First-principles data

HSE run on V_Si near the interface of HfO2/SiO2 on Si(110), 0.8 Å into the Si from interface 1, the upper (110) face of Si against SiO2, at a site bonded to 1 O + 3 Si (remark: one site in one model; the carrier is trapped on other atoms nearby) finished: total spin magnetization in charge state -1 = 1 μB, minimum O-Si distance across the vacancy (q = -1) = 1.68 angstrom, maximum on-site spin moment from Hirshfeld partitioning, on Si, charge state -1 = 0.21 μB